DFT results

HISS run on diamond cubic silicon (Fd3̄m), Se–F complex (Se_Si–Fᵢ), net magnetization 0 μB (q = +1), 1 μB (q = 0) (remark: it has rearranged away from the named sites; such values missed their lab check) finished: Franck–Condon relaxation energy in charge state +1 after a vertical transition from charge state 0 = 0.02 eV, SHR in charge state +1, from the geometry of charge state 0 = 0.84, effective phonon energy ħΩ in charge state +1, along the +1/0 configuration coordinate = 21 meV, Franck–Condon relaxation energy in charge state 0 after a vertical transition from charge state +1 = 0.02 eV, SHR in charge state 0, from the geometry of charge state +1 = 0.80, effective phonon energy ħΩ in charge state 0, along the +1/0 configuration coordinate = 20 meV
r²SCAN run on bixbyite In2O3 (Ia-3), Si on In's site next to Zn on In's site, charge 0, C1 symmetry, local vibrational mode: the highest of 4 found about its light atoms, mainly a stretch of O-Si (remark: the structure may be metastable in r2SCAN) finished: proportion of the vibrational mode's kinetic energy localised on the silicon of the defect = 0.47, fraction of the mode's kinetic energy on one O atom 1.66 Å from the defect Si atom = 0.41, fraction of the mode's kinetic energy on one O atom 1.69 Å from the defect Si atom = 0.04, fraction of the mode's kinetic energy on one O atom 1.70 Å from the defect Si atom = 0.03, angle between ⟨111⟩ and the displacement of the defect Si atom = 12 degrees
HSE run on fluorite calcium fluoride, interstitial Ge diffusion, path: the lowest for long-range travel, charge +2 (remark: depends on the cell's size; not checked against measurements) finished: lowest principal value of the elastic dipole difference, saddle point minus orientation-averaged ground state (positive = expansive) = 1.8 eV, intermediate principal value of the saddle-point elastic dipole tensor relative to the orientation-averaged ground state (positive = expansive) = 12.0 eV, maximum eigenvalue of the elastic dipole difference P_saddle − ⟨Pgs⟩, with ⟨ ⟩ the average over orientations (positive = expansive) = 14.6 eV
rev-vdW-DF2 run on Si₃H₈* → SiH₃SiHSiH₃* + H* over Ni-terminated δ-Ni₂Si(100) (axes b < a < c) in the presence of 13.4 Si per nm², slab cell with a surface area of 1.05 nm² (remark: this method missed its lab check on clean surfaces' barriers) finished: activation energy (Ea) relative to the adsorbed reactant state = 0.45 eV, transition-state energy referenced to the vapour-phase reactant = -0.17 eV
rev-vdW-DF2 run on reaction Ir(EtCp)(cod)* + O* → Ir(cyclo[C(CHCH3)CHCHCHCH])(cod)* + OH* on Ir(211) precovered with 7.7 O per nm², 1.82 nm² cell, cod: 1,5-cyclooctadiene finished: transition-state C–H bond length for the bond being broken = 1.32 Å, H–O distance in the transition state, forming bond = 1.30 Å, magnitude of the imaginary frequency at the transition state in the rigid-slab approximation = 1207 cm-1, Bader charge on the adsorbate in the transition state (net) = 0.29 e, zero-point vibrational energy correction to the forward reaction barrier = -0.13 eV
r²SCAN run on amorphous oxide with a metal composition of In:Ga:Zn = 1:4:1, Zn atom (bonded to 4 O; 3.19 Å from the defect) at an O vacancy (charge 0; the missing O was bonded to 1 In, 1 Ga and 1 Zn; nearest metals In at 2.3 Å, Zn at 2.3 Å, Ga at 2.6 Å, Ga at 2.6 Å and Zn at 3.2 Å) (remark: such values missed their lab check; a learned potential made the glass; it may ionize in a larger cell; includes a lasting rearrangement of the glass) finished: C_Q(⁶⁷Zn) = -17.9 MHz, ηQ = 0.49
ωB97X-D3(BJ) run on transition state of the gas-phase protolysis Pt(MeCp)(CH3)3 + HBr → Pt(MeCp)(CH3)2Br + CH4, step 2 of the 2-step path with 2S+1 = 1 finished: abs(ν_imag) = 68 cm-1, length of the additional Pt-H bond between the two reactants = 1.96 Å, Mayer bond order (MBO) of the additional Pt–H bond linking the reactants = 0.18, sum of Hirshfeld charges on the atoms of the first reactant = 0.59 e
r²SCAN run on ZnO (P63mc) with As on 1.39% of the Zn sites (5.9×10²⁰ cm⁻³), periodic array of neutral dopants, at the undoped r2SCAN lattice, site symmetry m, no spin-orbit coupling (remark: not checked against measurements; another form is close in energy, and other methods may prefer it) finished: rms electron–defect scattering matrix element of the dopant multiplied by supercell volume Ω, for q = 0.40 Å⁻¹ at 0.54 eV from the conduction band edge = 150 eV Å³
r²SCAN+rVV10//rev-vdW-DF2 run on CH₃CH₂I(ads) → CH₂CH₂I(ads) + H(ads) on Rh(111) with 1.3 nm⁻² of preadsorbed hexafluoroacetylacetonate, 1.57 nm² cell, hfac: hexafluoroacetylacetonate (remark: the same calculation in rev-vdW-DF2 missed its lab check on clean surfaces' barriers; an adsorbed state may be short-lived; the slab's lower magnetic state isn't used; further bonds break past the saddle) finished: reverse barrier referenced to the products adsorbed separately = 0.66 eV
r²SCAN+rVV10 run on orthorhombic (Pca2_1) Hf₀.₅Zr₀.₅O₂(001) ferroelectric capacitor with Ti-terminated TiN(111) electrodes at zero bias, 8 cation planes thick, ordered alloy, rock-salt TiN strained to fit the film, abrupt single-domain model, polarization counted from cubic fluorite, with Hf in place of all the outermost cations at its top interface, polarized toward the top interface, at the interface that the polarization points away from (remark: not checked against measurements) finished: areal density of Hf(film)–Ti(electrode) contacts = 12.6 per nm², smallest interatomic separation between film-side Hf and electrode-side Ti = 2.94 Å, average length of interfacial contacts between Hf atoms of the film and Ti atoms of the electrode = 3.40 Å
ωB97M-V/SMD//B3LYP-D4 run on fourth intermediate in the aqueous cleavage of the Ge-O bond of GeF3-OSi(OH)3 (a cluster model of a silicate of Ge) by HF with H3O⁺, 3 further explicit waters, etchant at 1 mol/L, its parts already together, associative path; at this point: adduct finished: Ge–O(leaving group) Wiberg bond index = 0.36, IAO charge on the central Ge atom = 1.86 e, IAO atomic charge on the departing O atom = -0.83 e
ωB97M-V/SMD//B3LYP-D4 run on the aqueous cleavage of the Si-N bond of Si(OSiH3)2(NH2)-NHSiH3 (a cluster model of silicon oxynitride) by two HF, 3 further explicit waters, etchant at 1 mol/L, its parts already together, associative path (remark: this method missed its lab check; in ωB97M-V/SMD it lies below a neighboring minimum, so is no barrier from that side) finished: G(TS3, Si-F forming) − G(separated reactants) at 25 °C = -20.5 kJ/mol, Gibbs free energy of the fourth transition state (Si-N bond cleavage) relative to the separated reactants at 25 °C = -58.8 kJ/mol